r2SCAN+D3(BJ) gives Nb2MoVS8 (niobium molybdenum vanadium sulfide) (space group No. 25) (remark: doubtful) a spin polarization ratio near the Fermi energy of -23.51 %.
BEEF-vdW predicts that TlCoF6 (thallium cobalt fluoride) (space group No. 148) has a spin polarization ratio near the Fermi energy of -99.63 % and a maximum local spin moment of 3.090 μB.
DFT (PBEsol) gives Ba2MnMoO6 (barium manganese molybdenum oxide) (space group No. 123) (remark: doubtful) a spin polarization ratio near the Fermi energy of -7.21 %.
DFT-LDA predicts that FePdS2 (iron palladium sulfide) (space group No. 187) (at 16 GPa) (remark: doubtful) has a spin polarization ratio near the Fermi energy of -3.39 % and a maximum local spin moment of 0.087 μB.
HSE06 hybrid DFT predicts that CeCu2Sn2 (space group I4/mmm) has a spin polarization ratio near the Fermi energy of -1.34 % and a maximum local spin moment of 1.007 μB.
DFT (PBEsol) gives USb2 (uranium antimonide) (space group No. 129) (remark: not the ground state; doubtful: differences from other cells or methods may come from unequal k-meshes, smearings or other settings) a spin polarization ratio near the Fermi energy of 82.69 %.
r2SCAN meta-GGA gives Y2Ni3MnGe4 (yttrium nickel manganese germanide) (space group No. 115) (-0.8% biaxial strain in the (001) plane) (remark: doubtful) a spin polarization ratio near the Fermi energy of 4.92 % and an energy difference ΔE with respect to the unstrained lattice of 1.228 meV per atom.
HISS gives MnSiN2 (space group No. 194) (on the lattice of MnCN2) (remark: doubtful) a spin polarization ratio near the Fermi energy of 68.42 %.
DFT (PBEsol) gives intermetallic Rh3Co4Ni (space group No. 6) a spin polarization ratio near the Fermi energy of -24.74 % and a maximum local spin moment of 1.925 μB.
r2SCAN meta-GGA gives La4Zr3TiBi2Sb2 (space group No. 5) (remark: doubtful) a spin polarization ratio near the Fermi energy of -23.49 % and a maximum local spin moment of 1.637 μB.
r2SCAN+rVV10 gives intermetallic Cr4MgGa (space group No. 129) (remark: not the ground state; doubtful) a spin polarization ratio near the Fermi energy of -0.57 % and a maximum local spin moment of 2.959 μB.
optB88-vdW predicts that CuAgIrBr6 (copper silver iridium bromide) (space group No. 146) (+2.4% biaxial strain in the (0001) plane) (remark: doubtful: the smearing may have much effect on the result) has a spin polarization ratio near the Fermi energy of -32.92 % and a maximum local spin moment of 0.281 μB.
DFT-LDA gives Sr2HfNiO6 (space group P4/mmm) a spin polarization ratio near the Fermi energy of -18.43 % and a maximum local spin moment of 0.126 μB.
r2SCAN meta-GGA gives intermetallic FeCo2Ga3 (space group No. 123) (+3% biaxial strain in the (001) plane) a spin polarization ratio near the Fermi energy of -16.34 % and a maximum local spin moment of 1.955 μB.
r2SCAN meta-GGA predicts that Ir4Fe (space group R-3m) has a spin polarization ratio near the Fermi energy of -12.85 %.
DFT (PBEsol) gives La3MnSb5 (space group P63/mcm) (on the lattice of La3TiSb5) a spin polarization ratio near the Fermi energy of 17.07 % and a maximum local spin moment of 3.225 μB.